First-principles data

GGA-PBEsol predicts that Co replacing Ga (Co_Ga) in β-Ga2O3 (space group C2/m) (octahedral Ga site, neutral charge state) has a nearest-neighbor Co–O distance of 1.91 angstrom, a radial force constant of the shortest Co–O pair of 7.2 eV/Å², a 2nd to 4th shortest Co–O interatomic distance of 1.92 angstrom, a bond-stretching force constant between cobalt and each of its 2nd to 4th closest oxygen atoms of 6.4 eV/Å², a cobalt–oxygen separation for the 5th to 6th closest neighbouring oxygen atoms of 1.96 angstrom and a k_stretch(Co–O) for the 5th–6th nearest O of 4.4 eV/Å².